DFT results

With PBEsol on rescaled r2SCAN geometries, we obtain for diffusion of interstitial He in tetragonal ruthenium dioxide (space group No. 136) (remark: not checked against measurements; run without spin, though r2SCAN would give the crystal moments) a migration energy for three-dimensional diffusion excluding zero-point energy of 1.50 eV and a 3D diffusion barrier with r2SCAN zero-point correction of 1.52 eV.